classical Monte Carlo in a field (on HSE06's couplings and r²SCAN+U's moments) gives Mn2In2O7 in Fd-3m a peak isothermal entropy change per unit volume in a 5 T field of 37 mJ/(cm³ K) and a ΔS$_{max}$ magnitude (0–5 T) of 5.7 J/(kg K). classical Monte Carlo in a field (on HSE06's couplings and r²SCAN+U's moments) gives orthorhombic vanadium(III) oxyfluoride (VOF) in Pmn2$_1$ a peak isothermal entropy change per unit volume in a 5 T field of 52 mJ/(cm³ K) and a ΔS$_{max}$ magnitude (0–5 T) of 12.1 J/(kg K). classical Monte Carlo in a field (on HSE06's couplings and r²SCAN's moments) predicts that AgInCr4S8 in F-43m has a peak isothermal entropy change per unit volume in a 5 T field of 25 mJ/(cm³ K) and a ΔS$_{max}$ magnitude (0–5 T) of 6.0 J/(kg K).